Relaxed structures from a DFT study of interstitial H near the interface of amorphous HfO2 on monolayer WS2

They can include metastable forms and reference structures, such as a clean host or a free molecule. Learned potentials proposed many of the starting structures, and made any amorphous part.

A periodic cell (H9Hf46O96S32W16, charge -1), relaxed in HSE06+D3(BJ):
199
Lattice="12.6808 0 0 0 10.9819 0 0 0 19.6542" pbc="T T T"
S 1.322 1.3 1.532
S 4.478 1.302 1.535
S 7.648 1.3 1.516
S 10.838 1.304 1.54
S 6.061 4.044 1.519
S 9.255 4.036 1.52
S 12.429 4.038 1.527
S 1.33 6.789 1.526
S 7.65 6.792 1.511
S 10.839 6.781 1.503
S 2.913 9.547 1.53
S 6.065 9.539 1.541
S 12.434 9.543 1.504
S 9.247 9.552 1.542
S 2.899 4.041 1.554
S 4.468 6.803 1.551
W 10.852 8.613 3.049
W 2.898 0.388 3.092
W 6.069 0.387 3.083
W 9.235 0.397 3.073
W 12.422 0.374 3.078
W 1.318 3.124 3.099
W 4.491 3.13 3.089
W 7.656 3.134 3.061
W 10.838 3.14 3.082
W 2.903 5.876 3.095
W 6.073 5.877 3.069
W 9.241 5.878 3.053
W 12.423 5.875 3.068
W 1.326 8.62 3.069
W 4.488 8.628 3.094
W 7.649 8.614 3.071
S 1.302 1.285 4.635
S 4.488 1.3 4.641
S 7.651 1.312 4.625
S 10.819 1.298 4.622
S 2.913 4.046 4.649
S 6.084 4.052 4.621
S 9.238 4.056 4.615
S 12.416 4.062 4.633
S 1.318 6.794 4.633
S 4.501 6.79 4.633
S 7.662 6.788 4.616
S 10.822 6.787 4.598
S 2.897 9.533 4.639
S 6.08 9.537 4.642
S 9.254 9.514 4.581
S 12.424 9.516 4.606
H 9.061 10.073 6.678
H 11.226 7.395 7.061
O 2.436 1.942 7.192
H 8.954 3.437 7.193
O 12.069 2.537 7.324
O 11.924 10.611 7.287
O 9.166 10.752 7.347
O 12.12 7.46 7.404
H 6.318 5.422 7.472
O 3.584 6.652 7.483
Hf 10.759 1.138 7.558
O 1.552 4.742 7.612
O 6.728 6.293 7.585
O 5.333 3.902 7.792
O 4.302 9.742 7.857
O 8.864 2.85 7.955
O 1.92 9.725 8.007
Hf 3.583 4.79 8.194
Hf 3.1 0.468 8.325
O 5.163 1.082 8.257
Hf 1.066 2.819 8.319
O 11.034 4.91 8.463
O 7.554 8.941 8.515
Hf 12.678 9.241 8.465
Hf 0.083 5.793 8.608
Hf 6.575 2.642 8.714
Hf 3.273 8.137 8.686
Hf 5.984 10.2 8.827
O 1.285 7.485 9.093
O 7.495 0.664 9.226
O 1.037 1.115 9.324
Hf 7.172 6.988 9.34
O 10.486 0.692 9.444
O 10.699 8.82 9.418
Hf 9.098 10.024 9.411
O 3.003 3.23 9.48
O 9.103 6.396 9.468
O 5.259 7.98 9.596
O 7.401 4.447 9.657
Hf 9.536 4.362 9.714
O 0.727 4.251 10.03
O 3.529 5.706 9.995
O 3.151 0.165 10.32
O 0.458 9.669 10.4
O 12.155 6.532 10.455
O 5.941 2.535 10.58
O 11.162 3.202 10.632
O 5.781 10.537 10.745
O 3.041 8.268 10.841
O 8.615 2.623 10.901
O 8.449 8.526 10.865
Hf 10.203 7.338 10.965
Hf 1.168 0.507 11.218
O 6.49 6.249 11.2
Hf 0.894 7.874 11.236
Hf 10.329 1.568 11.32
Hf 2.688 4.067 11.29
O 8.907 10.908 11.31
Hf 7.129 1.019 11.375
O 10.242 5.336 11.443
Hf 4.561 6.839 11.388
Hf 6.679 4.157 11.727
Hf 12.16 4.702 11.688
Hf 4.036 10.154 11.834
O 4.642 4.559 12.02
O 1.459 5.629 11.975
O 1.752 2.336 12.072
O 11.634 8.251 12.144
O 12.054 0.759 12.225
O 5.217 8.574 12.458
O 2.103 10.288 12.534
Hf 8.291 9.312 12.775
O 4.555 0.626 13.006
O 7.013 2.303 12.956
O 8.236 4.724 13.043
O 9.292 7.423 13.017
O 1.491 7.952 13.104
O 7.094 10.826 13.133
O 9.834 1.757 13.292
O 3.757 6.625 13.309
O 12.321 3.634 13.398
O 9.97 9.874 13.546
O 2.722 4.108 13.614
H 6.2 4.034 13.666
O 12.181 6.2 13.719
Hf 1.778 6.137 14.059
Hf 11.062 8.002 14.081
Hf 11.185 0.423 14.161
Hf 1.342 2.657 14.153
Hf 8.539 3.086 14.278
O 6.007 6.135 14.315
Hf 5.9 0.948 14.39
Hf 4.611 4.585 14.366
Hf 8.056 6.33 14.418
Hf 5.087 7.922 14.367
O 7.247 8.395 14.431
Hf 1.606 9.514 14.425
O 12.253 9.652 14.568
O 1.717 0.601 14.695
O 3.542 9.158 14.901
O 4.744 2.55 15.078
Hf 11.556 4.847 15.23
O 10.011 6.268 15.182
O 12.452 1.812 15.367
O 0.922 4.605 15.357
O 1.321 7.598 15.437
O 7.505 1.865 15.522
O 10.194 3.323 15.463
O 7.884 4.611 15.546
O 3.342 5.82 15.59
O 5.738 10.325 15.598
O 10.184 0.604 15.832
O 9.97 8.781 15.917
O 2.27 2.659 16.118
O 5.249 7.9 16.426
O 11.981 6.558 16.531
O 7.856 7.015 16.521
O 5.297 4.536 16.615
Hf 7.076 8.98 16.608
Hf 1.302 0.786 16.739
O 1.639 9.732 16.698
Hf 3.88 9.556 16.896
Hf 4.258 2.543 17.048
Hf 11.233 2.139 17.052
O 11.829 4.115 17.199
Hf 10.166 7.18 17.152
O 8.089 10.6 17.184
O 3.351 0.597 17.302
Hf 1.238 4.04 17.317
Hf 7.193 5.133 17.332
Hf 0.824 7.772 17.307
O 12.071 0.195 17.443
Hf 10.267 10.246 17.372
Hf 7.753 1.635 17.482
Hf 3.789 6.019 17.487
O 5.81 1.616 17.892
O 1.624 5.965 17.933
O 3.053 7.963 17.859
O 0.577 2.268 18.038
O 11.613 8.525 17.985
O 3.255 4.033 18.076
O 5.643 9.632 18.145
O 9.742 1.358 18.208
O 7.807 3.503 18.166
O 9.166 5.719 18.271
O 8.973 8.593 18.293
H 5.799 10.554 18.397
O 5.679 6.134 18.547
H 9.535 4.912 18.634
H 5.849 6.937 19.042
H 8.876 8.492 19.239

A periodic cell (H9Hf46O96S32W16, net moment 1 μB), relaxed in HSE06+D3(BJ):
199
Lattice="12.6808 0 0 0 10.9819 0 0 0 19.6542" pbc="T T T"
S 1.275 1.407 1.538
S 4.436 1.41 1.538
S 7.61 1.407 1.529
S 6.023 4.147 1.531
S 9.214 4.139 1.54
S 12.379 4.142 1.542
S 1.282 6.892 1.531
S 7.609 6.896 1.519
S 10.794 6.884 1.515
S 2.868 9.653 1.53
S 6.022 9.651 1.543
S 9.204 9.665 1.544
S 12.386 9.651 1.51
S 10.794 1.415 1.559
S 2.855 4.147 1.558
S 4.428 6.911 1.554
W 2.855 0.495 3.092
W 6.027 0.493 3.088
W 9.193 0.502 3.089
W 12.378 0.48 3.088
W 1.275 3.23 3.106
W 4.447 3.236 3.093
W 7.612 3.239 3.077
W 10.795 3.245 3.105
W 2.86 5.982 3.097
W 6.029 5.984 3.078
W 9.197 5.983 3.067
W 12.379 5.98 3.081
W 1.281 8.726 3.07
W 4.446 8.737 3.095
W 7.606 8.724 3.071
W 10.804 8.721 3.055
S 1.262 1.391 4.638
S 4.445 1.405 4.642
S 7.604 1.415 4.639
S 10.78 1.398 4.647
S 6.035 4.16 4.63
S 9.192 4.164 4.634
S 1.28 6.902 4.636
S 4.454 6.901 4.639
S 7.615 6.9 4.622
S 10.777 6.897 4.607
S 2.854 9.641 4.636
S 6.037 9.642 4.643
S 9.206 9.617 4.589
S 12.381 9.62 4.611
S 2.871 4.152 4.652
S 12.379 4.166 4.651
H 8.932 10.124 6.718
H 11.248 7.322 7.044
H 9.061 3.36 7.138
O 2.469 1.905 7.17
O 12.136 7.426 7.396
O 11.94 10.626 7.37
O 9.164 10.762 7.394
O 12.134 2.49 7.52
H 6.328 5.406 7.483
Hf 10.745 1.162 7.603
O 1.635 4.645 7.641
O 6.713 6.288 7.597
O 3.638 6.599 7.634
O 4.384 9.628 7.633
O 5.347 3.862 7.779
O 9.008 2.784 7.913
O 1.904 9.644 7.922
Hf 3.132 0.328 8.13
O 5.174 1.051 8.153
Hf 3.631 4.728 8.268
O 11.027 4.963 8.324
Hf 1.179 2.741 8.422
Hf 12.644 9.183 8.449
O 7.469 9.027 8.512
Hf 0.14 5.727 8.57
Hf 6.565 2.551 8.68
Hf 3.303 8.181 8.684
Hf 5.849 10.229 8.936
O 1.325 7.419 9.083
O 7.434 0.688 9.296
Hf 7.183 7.11 9.272
O 1.425 0.989 9.44
O 9.083 6.406 9.415
O 10.67 8.836 9.416
Hf 9.033 10.061 9.437
O 10.433 0.702 9.49
O 3.039 3.166 9.565
O 7.504 4.293 9.564
Hf 9.612 4.403 9.578
O 5.249 8.011 9.65
O 3.77 10.594 9.939
O 0.628 4.184 9.953
O 3.655 5.512 10.149
O 12.166 6.477 10.415
O 0.489 9.606 10.399
O 5.907 2.532 10.551
O 11.081 3.167 10.595
O 8.445 8.514 10.843
Hf 10.195 7.336 10.926
O 3.06 8.132 10.874
O 6.092 10.327 10.948
O 8.496 2.627 11.127
O 6.549 6.195 11.066
Hf 0.916 7.781 11.188
Hf 1.034 0.444 11.305
O 8.83 10.925 11.349
Hf 10.218 1.572 11.358
Hf 2.911 3.918 11.421
O 10.239 5.32 11.375
Hf 4.623 6.772 11.389
Hf 7.027 1.063 11.515
Hf 6.863 4.158 11.558
Hf 12.172 4.639 11.634
Hf 4.17 10.01 11.77
O 1.479 5.486 11.978
O 1.622 2.299 12.087
O 11.63 8.192 12.117
O 11.952 0.703 12.213
H 4.031 2.033 12.176
O 4.871 4.478 12.232
O 2.235 10.347 12.437
O 5.28 8.476 12.516
Hf 8.204 9.306 12.749
O 4.747 0.684 12.788
O 9.239 7.412 13.002
O 6.793 2.514 13.104
O 8.182 4.71 13.072
O 1.505 7.945 13.056
O 3.728 6.555 13.266
O 7.235 10.948 13.327
O 9.796 1.723 13.351
O 12.258 3.614 13.401
O 9.919 9.815 13.524
O 2.762 4.018 13.654
O 12.197 6.187 13.716
Hf 1.752 6.097 14.015
Hf 11.034 7.966 14.042
Hf 11.111 0.348 14.182
Hf 1.283 2.629 14.154
O 6.015 5.975 14.249
Hf 8.517 3.057 14.309
Hf 4.602 4.511 14.45
Hf 8.053 6.319 14.43
Hf 5.022 7.759 14.39
O 7.174 8.343 14.438
Hf 1.62 9.483 14.383
Hf 5.894 0.94 14.467
O 12.256 9.609 14.508
O 1.699 0.572 14.647
O 3.568 9.14 14.843
O 4.728 2.516 15.116
Hf 11.549 4.813 15.208
O 10.001 6.23 15.162
O 0.925 4.566 15.335
O 12.418 1.76 15.36
O 1.361 7.567 15.396
O 10.169 3.302 15.494
O 3.385 5.778 15.538
O 7.481 1.833 15.566
O 7.832 4.573 15.551
O 5.682 10.336 15.67
O 10.143 0.56 15.853
O 9.973 8.749 15.919
O 2.243 2.61 16.12
O 5.222 7.831 16.412
O 11.995 6.528 16.492
O 7.84 6.982 16.523
O 5.282 4.508 16.61
Hf 7.047 8.937 16.607
O 1.641 9.7 16.629
Hf 1.268 0.747 16.716
Hf 3.872 9.534 16.87
Hf 11.209 2.108 17.056
Hf 4.221 2.484 17.103
Hf 10.189 7.15 17.145
O 11.826 4.087 17.182
O 8.061 10.54 17.212
O 3.323 0.557 17.307
Hf 1.218 3.997 17.311
Hf 0.832 7.738 17.27
O 12.059 0.147 17.422
Hf 7.198 5.098 17.358
Hf 10.254 10.204 17.4
Hf 7.735 1.582 17.531
Hf 3.783 5.989 17.488
O 3.039 7.932 17.82
O 5.786 1.591 17.929
O 1.633 5.929 17.889
O 0.545 2.224 18.024
O 11.638 8.483 17.968
O 3.239 3.999 18.075
O 9.734 1.304 18.221
O 7.806 3.46 18.171
O 9.169 5.681 18.243
O 5.618 9.514 18.154
O 9.016 8.544 18.317
O 5.651 6.078 18.549
H 5.795 10.402 18.491
H 9.543 4.899 18.653
H 5.814 6.828 19.125
H 8.921 8.405 19.259

A periodic cell (H8Hf46O96S32W16), relaxed in r2SCAN+rVV10:
198
Lattice="12.6808 0 0 0 10.9819 0 0 0 19.6542" pbc="T T T"
S 1.371 1.452 1.53
S 4.524 1.456 1.536
S 7.693 1.451 1.51
S 10.887 1.458 1.536
S 6.108 4.191 1.523
S 9.302 4.175 1.521
S 12.476 4.183 1.529
S 1.379 6.934 1.523
S 7.693 6.935 1.5
S 10.887 6.921 1.489
S 2.963 9.698 1.525
S 6.11 9.698 1.537
S 9.299 9.71 1.51
S 12.485 9.692 1.489
S 2.949 4.194 1.56
S 4.515 6.957 1.554
W 10.896 8.762 3.039
W 2.946 0.538 3.103
W 6.117 0.539 3.095
W 9.283 0.544 3.077
W 12.467 0.521 3.083
W 1.366 3.274 3.115
W 4.539 3.28 3.108
W 7.702 3.281 3.075
W 10.885 3.285 3.101
W 2.952 6.027 3.113
W 6.119 6.028 3.083
W 9.287 6.024 3.057
W 12.469 6.022 3.079
W 1.374 8.768 3.074
W 4.538 8.781 3.106
W 7.701 8.768 3.063
S 9.284 4.208 4.643
S 7.713 6.946 4.63
S 10.863 6.941 4.607
S 9.303 9.659 4.588
S 12.465 9.659 4.619
S 1.342 1.43 4.654
S 4.536 1.447 4.67
S 10.863 1.436 4.657
S 7.701 1.457 4.651
S 2.962 4.195 4.684
S 6.134 4.206 4.651
S 12.462 4.209 4.667
S 1.363 6.946 4.658
S 4.551 6.947 4.666
S 2.943 9.684 4.66
S 6.138 9.685 4.661
H 8.875 10.13 6.732
H 11.21 7.298 7.084
O 2.48 1.917 7.185
H 9.039 3.368 7.176
O 12.109 7.397 7.423
O 11.933 10.623 7.37
O 9.15 10.768 7.398
O 12.132 2.494 7.526
H 6.319 5.392 7.471
Hf 10.738 1.161 7.603
O 6.668 6.292 7.6
O 3.62 6.602 7.581
O 1.605 4.647 7.658
O 4.371 9.615 7.657
O 5.34 3.843 7.757
O 8.979 2.779 7.948
O 1.893 9.634 7.933
Hf 3.129 0.318 8.151
O 5.172 1.037 8.154
Hf 3.626 4.728 8.226
Hf 1.179 2.732 8.428
O 11.029 4.913 8.389
O 7.457 9.012 8.512
Hf 12.632 9.175 8.456
Hf 0.122 5.724 8.595
Hf 6.555 2.535 8.681
Hf 3.289 8.152 8.688
Hf 5.842 10.213 8.96
O 1.309 7.409 9.092
O 7.436 0.674 9.3
Hf 7.16 7.091 9.284
O 1.41 0.984 9.437
O 9.069 6.389 9.416
O 10.654 8.831 9.417
Hf 9.02 10.06 9.439
O 10.44 0.702 9.492
O 3.06 3.174 9.552
O 7.448 4.317 9.57
Hf 9.567 4.376 9.625
O 5.231 8.014 9.659
O 3.755 10.636 9.973
O 0.723 4.175 10.06
O 3.596 5.572 10.09
O 12.13 6.479 10.423
O 0.462 9.61 10.396
O 5.889 2.498 10.552
O 11.107 3.177 10.612
O 8.415 8.511 10.842
Hf 10.165 7.338 10.935
O 3.03 8.137 10.889
O 6.097 10.326 10.976
O 8.514 2.646 11.085
O 6.518 6.197 11.091
Hf 0.895 7.784 11.203
Hf 1.044 0.432 11.311
Hf 2.731 4.012 11.342
Hf 10.235 1.572 11.358
O 10.193 5.319 11.41
Hf 4.585 6.771 11.395
O 8.841 10.923 11.352
Hf 7.044 1.061 11.52
Hf 6.796 4.153 11.558
Hf 12.122 4.67 11.68
Hf 4.157 10.011 11.804
O 1.438 5.579 11.971
O 1.731 2.259 12.088
O 11.602 8.2 12.129
O 11.969 0.714 12.233
O 4.782 4.45 12.182
O 5.28 8.461 12.522
O 2.199 10.308 12.455
Hf 8.166 9.3 12.755
O 4.704 0.574 12.895
O 9.212 7.402 13.001
O 6.762 2.51 13.088
O 8.146 4.696 13.057
O 1.453 7.946 13.082
O 9.777 1.719 13.344
O 3.69 6.562 13.267
O 12.268 3.58 13.389
O 7.26 10.969 13.353
O 9.896 9.806 13.527
O 2.703 4.048 13.62
O 12.149 6.153 13.688
Hf 1.726 6.101 14.034
Hf 11.003 7.959 14.055
Hf 11.086 0.342 14.194
Hf 1.288 2.606 14.154
O 5.98 5.948 14.224
Hf 8.482 3.043 14.308
Hf 4.559 4.492 14.416
Hf 8.021 6.301 14.415
Hf 5.003 7.748 14.402
O 7.151 8.33 14.445
Hf 1.594 9.481 14.4
Hf 5.851 0.903 14.476
O 12.223 9.598 14.548
O 1.694 0.565 14.658
O 3.537 9.114 14.863
O 4.698 2.516 15.099
Hf 11.518 4.8 15.217
O 9.965 6.209 15.156
O 0.894 4.572 15.345
O 12.401 1.752 15.367
O 1.343 7.555 15.419
O 10.147 3.288 15.494
O 7.808 4.556 15.546
O 3.36 5.763 15.536
O 7.458 1.835 15.575
O 5.66 10.301 15.693
O 10.112 0.554 15.86
O 9.892 8.747 15.923
O 2.225 2.617 16.117
O 5.207 7.791 16.425
O 11.955 6.554 16.461
O 7.817 6.95 16.513
O 5.261 4.492 16.611
Hf 7.051 8.911 16.625
Hf 1.243 0.743 16.728
O 1.609 9.695 16.653
Hf 3.861 9.533 16.882
Hf 11.182 2.106 17.065
Hf 4.204 2.499 17.095
Hf 10.135 7.136 17.136
O 11.794 4.099 17.196
O 8.032 10.544 17.221
O 3.307 0.555 17.303
Hf 1.195 4.003 17.316
Hf 0.793 7.746 17.285
O 12.031 0.138 17.43
Hf 7.165 5.082 17.354
Hf 10.215 10.198 17.416
Hf 7.707 1.581 17.534
Hf 3.768 5.998 17.483
O 3.021 7.931 17.833
O 5.757 1.594 17.929
O 1.593 5.937 17.892
O 0.52 2.226 18.032
O 11.571 8.482 17.976
O 3.215 4.007 18.081
O 9.713 1.302 18.235
O 7.791 3.458 18.188
O 5.609 9.462 18.176
O 9.141 5.676 18.252
O 8.916 8.521 18.3
O 5.635 6.083 18.552
H 5.804 10.333 18.553
H 9.521 4.888 18.66
H 5.797 6.888 19.058
H 8.787 8.316 19.231

A periodic cell (H17Hf92O192S64W32, charge +1), relaxed in HSE06+D3(BJ):
397
Lattice="12.6809 10.9819 0 -12.6808 10.9819 0 0 0 19.6542" pbc="T T T"
S 1.324 1.386 1.538
S -3.423 4.117 1.528
S -0.252 4.12 1.53
S -5.028 6.877 1.511
S -1.841 6.863 1.5
S 1.332 6.872 1.52
S 7.652 6.877 1.514
S -9.764 9.636 1.53
S -6.614 9.633 1.545
S -3.431 9.64 1.526
S -0.244 9.632 1.497
S 2.919 9.636 1.526
S 6.068 9.632 1.544
S 9.249 9.642 1.536
S -8.202 12.373 1.539
S -5.031 12.37 1.517
S -1.839 12.377 1.543
S 1.326 12.37 1.534
S 4.482 12.373 1.538
S 7.651 12.369 1.521
S 10.841 12.374 1.548
S -6.616 15.112 1.528
S -3.423 15.103 1.528
S -0.251 15.105 1.53
S 6.066 15.109 1.527
S -1.841 17.847 1.505
S 1.331 17.857 1.524
S -0.245 20.615 1.504
S 2.902 4.126 1.554
S 4.475 6.891 1.552
S 2.903 15.109 1.556
S 4.473 17.875 1.552
W -1.829 8.701 3.038
W -1.829 19.683 3.046
W -0.256 0.461 3.083
W -1.84 3.225 3.092
W 1.321 3.211 3.101
W -6.606 5.964 3.073
W -3.438 5.962 3.054
W -0.256 5.96 3.066
W 2.905 5.962 3.092
W 6.075 5.964 3.077
W -8.19 8.717 3.094
W -5.027 8.704 3.065
W 1.328 8.705 3.06
W 4.49 8.716 3.093
W 7.653 8.703 3.068
W -0.257 11.443 3.076
W -9.78 11.457 3.095
W -6.61 11.458 3.086
W -3.443 11.462 3.069
W 2.901 11.456 3.092
W 6.071 11.458 3.087
W 9.237 11.463 3.077
W -8.189 14.199 3.094
W -5.022 14.202 3.067
W -1.84 14.208 3.09
W 1.321 14.192 3.1
W 4.493 14.198 3.093
W 7.659 14.201 3.069
W -3.438 16.945 3.059
W -0.256 16.942 3.069
W 2.906 16.945 3.094
W 1.328 19.688 3.067
S 1.307 1.373 4.639
S -3.44 4.145 4.623
S -0.26 4.15 4.638
S 2.914 4.134 4.65
S -5.015 6.879 4.614
S -1.857 6.877 4.59
S 1.321 6.882 4.626
S 4.498 6.879 4.636
S 7.665 6.879 4.617
S -9.781 9.619 4.638
S -6.594 9.624 4.64
S -3.422 9.6 4.575
S -0.254 9.599 4.596
S 2.897 9.618 4.634
S 6.084 9.623 4.642
S 9.257 9.598 4.58
S -8.19 12.369 4.645
S -5.025 12.378 4.626
S -1.862 12.36 4.625
S 1.304 12.352 4.634
S 4.488 12.369 4.644
S 7.653 12.379 4.631
S 10.82 12.361 4.632
S -6.595 15.121 4.627
S -3.44 15.124 4.623
S -0.26 15.13 4.637
S 6.086 15.122 4.626
S -1.855 17.859 4.598
S 1.322 17.864 4.63
S 4.502 17.861 4.635
S -0.254 20.582 4.605
S 2.915 15.116 4.65
H -3.682 10.119 6.695
H 9.02 10.097 6.693
H -1.412 7.416 6.945
H -1.363 18.389 6.958
H -3.668 3.388 7.152
O -10.22 12.978 7.25
O 2.445 12.99 7.216
H -3.704 14.385 7.157
O 11.894 10.638 7.316
O -0.82 10.653 7.28
O -0.638 13.546 7.346
O -0.635 2.561 7.373
O -0.555 7.504 7.369
O -3.562 10.787 7.374
O 9.141 10.766 7.371
H -6.405 16.414 7.439
O -0.517 18.471 7.408
H 6.296 16.413 7.459
O 1.578 4.746 7.641
O -5.999 6.311 7.588
O 6.706 6.291 7.562
Hf -1.98 12.177 7.553
Hf 10.717 12.159 7.565
O 1.571 15.736 7.63
O 3.614 17.613 7.585
O 3.608 6.614 7.659
O 4.28 9.79 7.839
O -7.383 14.861 7.813
O 5.325 14.865 7.78
O -8.387 9.755 7.87
O -3.765 13.799 7.925
O 8.942 13.788 7.922
O -10.782 9.718 7.997
O 1.878 9.772 7.973
Hf 3.589 15.724 8.231
Hf 3.571 4.733 8.308
O -1.701 5.011 8.35
Hf -9.625 11.451 8.322
Hf 3.073 11.496 8.328
O -7.541 12.061 8.283
O 5.143 12.068 8.265
Hf 1.034 13.826 8.331
Hf 1.035 2.838 8.367
Hf -0.055 9.278 8.41
O -1.638 15.939 8.409
O -5.165 9.006 8.518
O 7.54 8.97 8.5
Hf -0.034 20.249 8.46
Hf 0.081 5.812 8.582
Hf 3.222 8.223 8.643
Hf 0.112 16.797 8.607
Hf -9.417 8.161 8.69
Hf -6.128 13.581 8.671
Hf 6.559 13.568 8.67
Hf -6.748 10.227 8.908
Hf 5.954 10.208 8.855
O 1.265 7.513 9.079
O 1.303 18.464 9.139
O 1.046 1.093 9.334
Hf 7.184 7.039 9.269
Hf -5.51 7.081 9.279
O -5.214 11.658 9.291
O 7.467 11.654 9.262
O 1.037 12.106 9.315
O -3.615 6.429 9.449
O -2.008 8.839 9.415
Hf 9.078 10.045 9.422
Hf -3.599 10.063 9.423
O -3.589 17.391 9.442
O -2 19.811 9.442
O -2.247 11.713 9.456
O 10.438 11.688 9.461
O 3.001 14.187 9.535
O 2.941 3.21 9.613
Hf -3.095 4.405 9.609
O -7.426 8.065 9.65
O 5.277 8.073 9.58
O 7.464 15.338 9.574
O -5.223 15.365 9.58
Hf -3.092 15.37 9.638
O 0.534 4.248 9.909
O 0.687 15.227 10.004
O 3.604 16.598 10.092
O 3.697 5.536 10.198
O -9.536 11.077 10.324
O 3.141 11.156 10.334
O 0.412 9.706 10.364
O 0.451 20.646 10.413
O -0.509 6.545 10.465
O -6.733 13.525 10.548
O 5.916 13.52 10.538
O -0.532 17.504 10.465
O -1.612 3.193 10.602
O -1.552 14.177 10.602
O 3.037 8.287 10.765
O -6.964 10.631 10.848
O 5.766 10.555 10.789
Hf -2.491 7.346 10.946
O 8.421 8.521 10.873
O -4.254 8.551 10.871
O 3.063 19.228 10.876
O -4.117 13.651 11.046
Hf -2.498 18.322 10.961
O -6.16 6.214 11.089
O 6.471 6.211 11.097
O 8.519 13.608 11.054
Hf 0.854 7.947 11.19
Hf -11.528 11.479 11.224
Hf 1.151 11.499 11.201
Hf 0.857 18.856 11.24
Hf 4.6 6.985 11.305
O -3.811 10.931 11.347
O 8.841 10.913 11.328
Hf 10.274 12.545 11.332
Hf -2.368 12.555 11.343
O -2.448 5.343 11.386
Hf 7.068 12.048 11.442
Hf -5.559 12.061 11.431
Hf 2.782 15.01 11.358
O -2.459 16.308 11.411
Hf 4.618 17.78 11.4
Hf 2.94 3.992 11.48
Hf -0.511 4.672 11.646
Hf -5.85 15.15 11.577
Hf 6.819 15.137 11.555
Hf -0.518 15.663 11.67
Hf -8.702 9.988 11.781
Hf 4.018 10.19 11.871
O 1.493 5.4 11.988
O 1.471 16.524 11.986
O 1.824 2.269 12.138
O -1.07 8.263 12.139
O 1.753 13.297 12.083
O -1.063 19.215 12.148
O -0.655 0.767 12.209
O -0.654 11.743 12.222
O 4.81 15.445 12.174
O -7.797 15.196 12.321
O -7.418 8.521 12.479
O 5.204 8.596 12.509
O -10.588 10.244 12.533
O 2.054 10.233 12.497
Hf -4.437 9.292 12.784
Hf 8.241 9.302 12.78
O -4.516 4.686 13.049
O -3.423 7.403 13.002
O 1.507 7.877 13.042
O -3.421 18.383 13.023
O 3.756 6.529 13.144
O -5.667 10.842 13.15
O 4.532 11.617 13.05
O -5.829 13.381 13.074
O 6.799 13.448 13.051
O -4.509 15.662 13.069
O 1.493 18.887 13.097
O 7.123 10.893 13.2
O -8.335 11.434 13.274
O -2.883 12.684 13.32
O 9.784 12.673 13.31
O 3.745 17.561 13.275
O -0.38 3.582 13.381
O -0.378 14.582 13.387
O 9.94 9.825 13.541
O -2.759 9.84 13.558
O 2.758 15.028 13.632
O 2.784 4.03 13.707
O -0.499 6.161 13.676
H -9.182 11.606 13.735
O -0.501 17.149 13.708
Hf 1.781 6.075 14
Hf 1.766 17.065 14.039
Hf -1.642 7.952 14.067
Hf 11.157 11.349 14.146
Hf -1.639 18.943 14.083
Hf 1.315 2.621 14.162
O -6.665 5.98 14.221
O 6.021 5.958 14.219
Hf -1.508 11.348 14.164
Hf 1.324 13.59 14.15
Hf -4.129 14.025 14.305
Hf 8.526 14.011 14.286
Hf -4.623 6.285 14.418
Hf 5.006 7.739 14.351
Hf -7.61 7.801 14.378
O -5.474 8.329 14.435
O 7.171 8.323 14.414
Hf 1.596 9.449 14.394
Hf 4.597 15.504 14.44
Hf -4.628 17.286 14.435
Hf 1.611 20.426 14.436
Hf 4.641 4.474 14.465
O -0.441 9.591 14.547
Hf -6.688 11.88 14.535
Hf 5.878 11.899 14.456
O -0.418 20.6 14.539
O -10.837 11.549 14.682
O 1.7 11.527 14.671
O 3.547 9.095 14.847
O -9.108 9.097 14.893
O -7.89 13.452 15.13
O 4.774 13.528 15.119
Hf -1.118 4.794 15.192
O -2.677 6.198 15.15
Hf -1.118 15.78 15.219
O -2.68 17.183 15.174
O -0.204 1.71 15.347
O 0.939 4.562 15.335
O 0.933 15.534 15.341
O -2.482 3.272 15.444
O 1.336 7.535 15.389
O -0.241 12.751 15.356
O 1.352 18.522 15.43
O -4.848 4.54 15.529
O 3.443 5.848 15.483
O 7.52 12.781 15.536
O -2.493 14.269 15.476
O -4.861 15.527 15.543
O 3.376 16.733 15.549
O -5.128 12.773 15.576
O -6.924 10.296 15.703
O 5.693 10.314 15.674
O -2.493 11.529 15.841
O 10.19 11.527 15.831
O -2.737 8.716 15.91
O 9.99 8.717 15.906
O 2.273 2.612 16.129
O 2.269 13.583 16.108
O -7.422 7.812 16.409
O 5.225 7.811 16.381
O -0.697 6.518 16.478
O -4.823 6.931 16.505
O 7.841 6.962 16.509
O -0.684 17.493 16.503
Hf 7.043 8.92 16.598
O 1.643 9.675 16.647
O -7.395 15.475 16.599
O 5.292 15.502 16.61
Hf -5.583 8.891 16.66
O -11.026 9.68 16.674
Hf -11.373 11.715 16.739
Hf 1.293 11.709 16.72
Hf -8.779 9.497 16.9
Hf 3.881 9.515 16.857
Hf -1.448 2.076 17.041
Hf -2.506 7.116 17.139
Hf -1.442 13.067 17.062
Hf -8.439 13.453 17.115
Hf 4.241 13.455 17.092
O -0.844 4.06 17.161
O -4.589 10.537 17.207
O 8.084 10.516 17.173
O -0.842 15.049 17.187
Hf -2.489 18.11 17.155
Hf 1.231 3.989 17.311
Hf -5.472 5.065 17.35
Hf 0.827 7.727 17.264
O -9.325 11.522 17.325
O 3.343 11.523 17.295
Hf 1.236 14.964 17.311
Hf 0.84 18.698 17.305
Hf -2.41 10.184 17.378
Hf 10.277 10.188 17.381
O -0.602 11.113 17.426
O 12.083 11.116 17.428
Hf -5.477 16.068 17.356
Hf 3.796 5.999 17.46
Hf 7.753 12.535 17.503
Hf 3.806 16.944 17.496
Hf -4.912 12.551 17.565
O 3.049 7.919 17.817
O 3.066 18.886 17.839
O 1.64 5.925 17.863
O -6.868 12.564 17.927
O 5.807 12.558 17.902
O 1.643 16.89 17.907
O 0.57 2.211 18.023
O -1.075 8.467 17.957
O 0.57 13.191 18.021
O -1.04 19.448 17.972
O 3.256 4.007 18.062
O 7.835 14.41 18.148
O 3.257 14.961 18.076
O -7.024 9.464 18.183
O 5.631 9.47 18.152
O -2.922 12.273 18.225
O 9.754 12.258 18.198
O -4.858 14.436 18.173
O -3.518 16.651 18.247
O -3.508 5.657 18.253
O -3.731 8.511 18.279
O 9.02 8.534 18.303
O 5.657 6.073 18.531
H -6.845 10.34 18.546
H 5.81 10.346 18.514
O 5.679 17.033 18.553
H -3.137 4.877 18.671
H -3.152 15.872 18.672
H 5.817 6.82 19.112
H -6.842 6.773 19.165
H -3.85 8.387 19.221
H 8.93 8.413 19.249
